DFT results

At the PBEsol level, YMn2Zn in No. 160 shows a stiffness matrix element C13 of 58.98 GPa, a stiffness matrix element C33 of 142.8 GPa, a stiffness matrix element C44 of 48.17 GPa, a maximum site-projected spin moment of 0.489 μ_B, a ν_VRH of 0.256 and a polycrystalline longitudinal sound velocity of 4.734 km/s.

According to LDA, YAlGa in No. 187 (remark: doubtful: it relaxed to a cell whose proportions differ from the given one's by over 8%) has a stiffness matrix element C13 of 64.29 GPa, a stiffness matrix element C33 of 89.64 GPa, a stiffness matrix element C44 of 84.80 GPa, a ν_VRH of 0.209, a polycrystalline longitudinal sound velocity of 5.624 km/s and a transverse acoustic velocity v_T in polycrystalline form of 3.413 km/s.

At the SOGGA level, Fr2MgH4 in No. 139 shows a stiffness matrix element C13 of 6.49 GPa, a stiffness matrix element C33 of 31.90 GPa, a stiffness matrix element C44 of 9.91 GPa, a ν_VRH of 0.175, a polycrystalline longitudinal sound velocity of 2.514 km/s and a transverse acoustic velocity v_T in polycrystalline form of 1.578 km/s.

At the HSE06 level, CaLaIr in No. 156 shows a stiffness matrix element C13 of 16.68 GPa, a stiffness matrix element C33 of 30.86 GPa, a stiffness matrix element C44 of 6.74 GPa, a ν_VRH of 0.325, a polycrystalline longitudinal sound velocity of 2.622 km/s and a transverse acoustic velocity v_T in polycrystalline form of 1.336 km/s.

According to LDA, Ca4N2HI in No. 166 has a stiffness matrix element C13 of 28.30 GPa, a stiffness matrix element C33 of 93.04 GPa, a stiffness matrix element C44 of 33.05 GPa, a ν_VRH of 0.230, a polycrystalline longitudinal sound velocity of 5.660 km/s and a transverse acoustic velocity v_T in polycrystalline form of 3.353 km/s.

According to PBEsol, RbYTe2 in No. 164 has a stiffness matrix element C13 of 16.87 GPa, a stiffness matrix element C33 of 58.66 GPa, a stiffness matrix element C44 of 16.88 GPa, a ν_VRH of 0.262, a polycrystalline longitudinal sound velocity of 3.256 km/s and a transverse acoustic velocity v_T in polycrystalline form of 1.849 km/s.

At the PBEsol level, ordered Hf0.5Zr0.5Ag in No. 99 shows a stiffness matrix element C13 of 105.7 GPa, a stiffness matrix element C33 of 168.4 GPa, a stiffness matrix element C44 of 81.90 GPa, a ν_VRH of 0.307, a polycrystalline longitudinal sound velocity of 4.377 km/s and a transverse acoustic velocity v_T in polycrystalline form of 2.308 km/s.

At the HISS level, Na2BaSrBi2 in P-4m2 shows a stiffness matrix element C13 of 13.17 GPa, a stiffness matrix element C33 of 41.51 GPa, a stiffness matrix element C44 of 9.02 GPa, a ν_VRH of 0.289, a polycrystalline longitudinal sound velocity of 2.839 km/s and a transverse acoustic velocity v_T in polycrystalline form of 1.546 km/s.

At the LDA level, ordered AlAs0.75Sb0.25 in No. 160 shows a stiffness matrix element C13 of 34.74 GPa, a stiffness matrix element C33 of 137.8 GPa, a stiffness matrix element C44 of 34.57 GPa, a ν_VRH of 0.258, a Vickers hardness (empirical model) of 5.952 GPa and a polycrystalline longitudinal sound velocity of 5.522 km/s.

According to PBEsol, Fe3Ni3SbAs2 in No. 189 (remark: not the ground state) has a stiffness matrix element C13 of 124.3 GPa, a stiffness matrix element C33 of 180.7 GPa, a stiffness matrix element C44 of 27.00 GPa, a highest Γ-point phonon frequency of the simulation cell of 312.9 cm^-1, a maximum site-projected spin moment of 2.255 μ_B and a ν_VRH of 0.393.

According to HSE06, ScCdGa in No. 187 has a stiffness matrix element C13 of 42.90 GPa, a stiffness matrix element C33 of 117.4 GPa, a stiffness matrix element C44 of 53.56 GPa, a ν_VRH of 0.240, a polycrystalline longitudinal sound velocity of 4.754 km/s and a transverse acoustic velocity v_T in polycrystalline form of 2.781 km/s.

At the PBEsol level, RbK3Na2Sb2 in No. 156 shows a stiffness matrix element C13 of 6.80 GPa, a stiffness matrix element C33 of 25.45 GPa, a stiffness matrix element C44 of 7.88 GPa, a ν_VRH of 0.234, a polycrystalline longitudinal sound velocity of 3.179 km/s and a transverse acoustic velocity v_T in polycrystalline form of 1.872 km/s.

According to HSE12, Cs2SrMgBi2 in No. 115 has a stiffness matrix element C13 of 9.78 GPa, a stiffness matrix element C33 of 23.46 GPa, a stiffness matrix element C44 of 5.91 GPa, a ν_VRH of 0.270, a polycrystalline longitudinal sound velocity of 2.372 km/s and a transverse acoustic velocity v_T in polycrystalline form of 1.331 km/s.

At the HSE06 level, Rb2AlH5 in No. 123 shows a stiffness matrix element C13 of 10.64 GPa, a stiffness matrix element C33 of 54.30 GPa, a stiffness matrix element C44 of 16.74 GPa, a ν_VRH of 0.200, a polycrystalline longitudinal sound velocity of 4.045 km/s and a transverse acoustic velocity v_T in polycrystalline form of 2.477 km/s.

According to PBEsol, CsRb2I3 in P-3m1 has a stiffness matrix element C13 of 8.99 GPa, a stiffness matrix element C33 of 14.18 GPa, a stiffness matrix element C44 of 8.76 GPa, a ν_VRH of 0.298, a polycrystalline longitudinal sound velocity of 2.155 km/s and a transverse acoustic velocity v_T in polycrystalline form of 1.156 km/s.

According to PBEsol, Mg2Zn3STe4 in No. 160 has a stiffness matrix element C13 of 29.70 GPa, a stiffness matrix element C33 of 88.22 GPa, a stiffness matrix element C44 of 13.07 GPa, a ν_VRH of 0.336, a polycrystalline longitudinal sound velocity of 3.821 km/s and a transverse acoustic velocity v_T in polycrystalline form of 1.900 km/s.

At the LDA level, Al2SiS in No. 122 shows a stiffness matrix element C13 of 54.68 GPa, a stiffness matrix element C33 of 107.2 GPa, a stiffness matrix element C44 of 44.72 GPa, a ν_VRH of 0.292, a polycrystalline longitudinal sound velocity of 7.243 km/s and a transverse acoustic velocity v_T in polycrystalline form of 3.925 km/s.

According to rVV10, SiBiTe3 in No. 148 has a stiffness matrix element C13 of 15.82 GPa, a stiffness matrix element C33 of 29.79 GPa, a stiffness matrix element C44 of 12.49 GPa and a ν_VRH of 0.279.

According to PBEsol, GaAl2P2Sb in No. 119 has a stiffness matrix element C13 of 53.85 GPa, a stiffness matrix element C33 of 110.6 GPa, a stiffness matrix element C44 of 48.53 GPa, a ν_VRH of 0.269, a Vickers hardness (empirical model) of 5.986 GPa and a polycrystalline longitudinal sound velocity of 5.816 km/s.

According to PBEsol, CaCdOS in No. 186 has a stiffness matrix element C13 of 49.65 GPa, a stiffness matrix element C33 of 108.2 GPa, a stiffness matrix element C44 of 27.98 GPa, a ν_VRH of 0.317, a polycrystalline longitudinal sound velocity of 5.019 km/s and a transverse acoustic velocity v_T in polycrystalline form of 2.600 km/s.

At the r2SCAN level, ordered In0.2Al0.8Sb in No. 82 shows a stiffness matrix element C13 of 39.33 GPa, a stiffness matrix element C33 of 81.53 GPa, a stiffness matrix element C44 of 38.54 GPa, a ν_VRH of 0.262, a Vickers hardness (empirical model) of 4.563 GPa and a polycrystalline longitudinal sound velocity of 4.552 km/s.

At the PBEsol level, AgNaSn2Cl6 in No. 146 shows a stiffness matrix element C13 of 13.53 GPa, a stiffness matrix element C33 of 18.74 GPa, a stiffness matrix element C44 of 4.00 GPa, a ν_VRH of 0.432, a polycrystalline longitudinal sound velocity of 2.458 km/s and a transverse acoustic velocity v_T in polycrystalline form of 0.851 km/s.

According to PBEsol, Sc2SbTe in No. 166 has a stiffness matrix element C13 of 53.33 GPa, a stiffness matrix element C33 of 100.4 GPa, a stiffness matrix element C44 of 57.52 GPa, a direction-averaged Drude plasma frequency of 4.262 eV, a ħω_p,ab of 4.351 eV and a c-axis unscreened plasma energy of 4.077 eV.

According to GAM, LuCoH6 in No. 166 has a stiffness matrix element C13 of 32.36 GPa, a stiffness matrix element C33 of 120.0 GPa, a stiffness matrix element C44 of 27.68 GPa, a ν_VRH of 0.258, a polycrystalline longitudinal sound velocity of 4.372 km/s and a transverse acoustic velocity v_T in polycrystalline form of 2.498 km/s.